DFT results

GGA-PBEsol gives Ni₃Pt₂Fe₃ in Pmmm (-1% biaxial strain in the (010) plane) a longest distance from Pt to its first shell of neighbours of 2.581 Å and a strain normal to the (010) plane of 1.060 %.
GGA-PBEsol predicts that Fe3CoPt3Ni5 in Pmmm has a longest distance from Pt to its first shell of neighbours of 2.671 Å.
GGA-PBEsol predicts that Al₆Cu₃Pt in Pm (-1% uniaxial strain along [001]) has a longest distance from Pt to its first shell of neighbours of 2.888 Å and a mean transverse strain of 0.292 %.
GGA-PBEsol gives NiPdPtFe in Pmmm (-1% uniaxial strain along [010]) a longest distance from Pt to its first shell of neighbours of 2.680 Å and a mean transverse strain of 0.388 %.
GGA-PBEsol gives NiPtGe₂ in Pmn2₁ (-3% uniaxial strain along [010]) a longest distance from Pt to its first shell of neighbours of 2.934 Å and a mean transverse strain of 1.309 %.
GGA-PBEsol gives Ni₃PtSi₄ in R3 (-4.5% biaxial strain in the (0001) plane) (remark: doubtful) a longest distance from Pt to its first shell of neighbours of 2.858 Å.
GGA-PBE predicts that Mn6Pt5Cu in Pmmm (-1.6% biaxial strain in the (010) plane) has a longest distance from Pt to its first shell of neighbours of 2.993 Å.
GGA-PBEsol predicts that PtHfSi in Pnma (+0.5% biaxial strain in the (001) plane) has a longest distance from Pt to its first shell of neighbours of 3.078 Å and a strain normal to the (001) plane of -0.349 %.
GGA-PBEsol gives Zn₂PdPt in Pmmm (+1% biaxial strain in the (001) plane) a longest distance from Pt to its first shell of neighbours of 2.874 Å and a strain normal to the (001) plane of -0.823 %.
GGA-PBE gives Ti3PtSi4 in Pm (-0.75% biaxial strain in the (010) plane) a longest distance from Pt to its first shell of neighbours of 2.807 Å and a strain normal to the (010) plane of 0.646 %.
GGA-PBE gives Pt₂Mo in Immm a longest distance from Pt to its first shell of neighbours of 2.825 Å.
GGA-PBEsol gives NiPt₂CoSi₄ in Pm (+1% uniaxial strain along [001]) a longest distance from Pt to its first shell of neighbours of 2.824 Å and a mean transverse strain of -0.317 %.
GGA-PBE gives Ga₃Pt₅ in Cmmm (at 5 GPa) a longest distance from Pt to its first shell of neighbours of 3.120 Å and a change in volume of -2.464 %.
r²SCAN gives Pd₂Pt₂GeSi₃ in Pm (at 15 GPa) a longest distance from Pt to its first shell of neighbours of 2.907 Å and a change in volume of -7.162 %.
GGA-PBEsol predicts that Pt₃Cs₂S₂Se₂ in Fmm2 (-1% biaxial strain in the (001) plane) has a longest distance from Pt to its first shell of neighbours of 2.465 Å and a strain normal to the (001) plane of 1.244 %.
GGA-PBE predicts that PtNiGeSi in Pm (+0.75% uniaxial strain along [010]) has a longest distance from Pt to its first shell of neighbours of 3.069 Å and a mean transverse strain of -0.274 %.
GGA-PBE gives Ni₅Pt in Pmmm (-1% uniaxial strain along [001]) a longest distance from Pt to its first shell of neighbours of 2.603 Å and a mean transverse strain of 0.337 %.
r²SCAN predicts that Pt4Si3Ge in Pm (-3% biaxial strain in the (001) plane) has a longest distance from Pt to its first shell of neighbours of 3.034 Å and a strain normal to the (001) plane of 3.068 %.
PBE+D3(BJ) gives HfPtSe4 in P2/m (+1.5% uniaxial strain along [001]) a longest distance from Pt to its first shell of neighbours of 2.584 Å and a mean transverse strain of -0.380 %.
GGA-PBEsol predicts that NiPtMo in Imm2 (-2% uniaxial strain along [001]) has a longest distance from Pt to its first shell of neighbours of 2.695 Å and a mean transverse strain of 0.643 %.
PBE+D3(BJ) predicts that PtZrS₄ in P2/m (-4.5% biaxial strain in the (100) plane) has a longest distance from Pt to its first shell of neighbours of 2.442 Å and a strain normal to the (100) plane of 3.591 %.
GGA-PBEsol predicts that MnFePtNi in Pmmm (-2.4% biaxial strain in the (001) plane) has a longest distance from Pt to its first shell of neighbours of 2.596 Å and a strain normal to the (001) plane of 2.343 %.
GGA-PBE gives Pt2PdNiSi4 in Pm (at 15 GPa) a longest distance from Pt to its first shell of neighbours of 2.813 Å and a change in volume of -7.210 %.
r²SCAN predicts that PtCu5 in Cmmm (-1% uniaxial strain along [001]) has a longest distance from Pt to its first shell of neighbours of 2.616 Å and a mean transverse strain of 0.412 %.
GGA-PBE predicts that Pt3IrSi4 in Pm (-3% biaxial strain in the (001) plane) has a longest distance from Pt to its first shell of neighbours of 2.982 Å and a strain normal to the (001) plane of 2.877 %.
PBE+D3(BJ) predicts that PtSn₂TiS₈ in P2/m (-0.75% uniaxial strain along [100]) has a longest distance from Pt to its first shell of neighbours of 2.399 Å and a mean transverse strain of 0.258 %.
GGA-PBE gives NiPtPdMn in Pmmm (at 4 GPa) a longest distance from Pt to its first shell of neighbours of 2.718 Å and a change in volume of -2.136 %.
GGA-PBE predicts that PtPd2NiGe4 in Pm (-1% uniaxial strain along [100]) has a longest distance from Pt to its first shell of neighbours of 3.012 Å and a mean transverse strain of 0.390 %.
GGA-PBEsol predicts that Al₈Cu₃Pt in C222 (+0.75% biaxial strain in the (001) plane) has a longest distance from Pt to its first shell of neighbours of 2.606 Å and a strain normal to the (001) plane of -0.750 %.
GGA-PBEsol gives NiPtCoMn in Pmmm a longest distance from Pt to its first shell of neighbours of 2.579 Å.
GGA-PBEsol gives Al₆Ir₂Pt in Pmmm (+1% biaxial strain in the (001) plane) a longest distance from Pt to its first shell of neighbours of 2.833 Å and a strain normal to the (001) plane of -0.499 %.
GGA-PBE gives Pt2GeSi in Pmc21 (+1% biaxial strain in the (001) plane) a longest distance from Pt to its first shell of neighbours of 3.015 Å and a strain normal to the (001) plane of -0.974 %.